In4Ca4SbAs3 [No. 160], point defect Si_{Sb}, 1/4 substitution / r²SCAN (remark: doubtful) / ΔE_sub 1.39 eV
TlNi2Li [No. 194], point defect Ag_{Li}, 1/6 substitution / PBEsol / ΔE_sub 0.74 eV
rock-salt GeC [Fm-3m], N substituting for C, 1 in 16 / r²SCAN / ΔE_sub -2.02 eV
Al4TaTi [No. 38], point defect Nb_{Ta}, 1/6 substitution / PBE / ΔE_sub -0.35 eV
SiO2 [P21], Al substituting for Si (site 2 of 2), 1 in 12 / PET-OMat-S (machine-learned potential) / ΔE_sub 1.68 eV
LiSbTe2 [No. 113], point defect Se_{Te}, 1/16 substitution / PET-OMat-S (machine-learned potential) / ΔE_sub -0.33 eV
AlIn5P6 [No. 6], point defect Cd_{In} (site 2 of 5), 1/10 substitution / WC (remark: doubtful: it includes the strain energy of another functional's geometry) / ΔE_sub 0.97 eV
InSb3Te6 [No. 160], point defect I_{Te} (site 2 of 6), 1/24 substitution / r2SCAN+D3(BJ) / ΔE_sub -0.09 eV
Al3AuLa [No. 107], point defect Zn_{Al} (4-fold site), 1/15 substitution / PBEsol / ΔE_sub 0.50 eV
PtCuAl4 [I422], Sn substituting for Al, 1 in 16 / r2SCAN+rVV10 (remark: doubtful: it includes the strain energy of another functional's geometry) / ΔE_sub 0.68 eV
FeB-type titanium monosilicide, point defect Bi_{Si}, 1/16 substitution / MACE-MPA-0 (machine-learned potential) / ΔE_sub 2.89 eV
GaTlTeSe [No. 40], point defect As_{Se} (site 2 of 2), 1/8 substitution / PBEsol / ΔE_sub 1.49 eV